DFT results

MgAl2O4 in Cmcm, (130) surface, against: GaN by band alignment (HSE06, as a correction to r2SCAN) -> barrier for electrons from GaN by HSE06 3.76 eV, barrier for holes from GaN by HSE06 0.22 eV, limiting barrier from GaN by HSE06 at the most stable face 0.22 eV
(100) orthorhombic SrTh(BO₃)₂ surface in Pmn2₁, against: GaN by band alignment (HSE06, as a correction to r2SCAN) -> barrier for electrons from GaN by HSE06 2.03 eV, barrier for holes from GaN by HSE06 1.38 eV, limiting barrier from GaN by HSE06 1.38 eV
(110) orthorhombic ZnInAlO₄ surface in Cmcm by band alignment (HSE06, as a correction to r2SCAN) -> barrier for electrons from GaN by HSE06 -0.55 eV, barrier for holes from GaN by HSE06 0.70 eV, limiting barrier from GaN by HSE06 at the most stable face -0.55 eV
(010) monoclinic LaHfO₃F surface in Cc, against: GaN by band alignment (HSE06, as a correction to r2SCAN) -> barrier for electrons from GaN by HSE06 1.69 eV, barrier for holes from GaN by HSE06 1.40 eV, limiting barrier from GaN by HSE06 1.40 eV
(100) monoclinic Tb₂GaAlO₆ surface in P2₁/c, against: GaN by band alignment (HSE06, as a correction to r2SCAN) (remark: 4f levels left out) -> barrier for electrons from GaN by HSE06 2.52 eV, barrier for holes from GaN by HSE06 1.14 eV, limiting barrier from GaN by HSE06 1.14 eV